DFT results

Ti-doped monoclinic ZrO2 (P21/c) with 3.12% of cation sites substituted, stress-free, one quasi-random Zr31TiO64 cell / r2SCAN+rVV10 / one third of the trace of the static dielectric tensor at fixed strain: 20.5 / smallest principal component of the clamped static dielectric tensor: 16.4 / ε2^S (static, ε1^S ≤ ε2^S ≤ ε3^S, principal values): 21.6 / greatest principal value of the static relative permittivity tensor at zero strain change: 23.5